## SnSi5Ge4 (Imm2, No. 44)
SCAN results
remark: doubtful: it includes the strain energy of another functional's geometry
energy relative to the composition-weighted average of SnGe9 and SnSi9 in their Imm2 forms: 37.94 meV atom⁻¹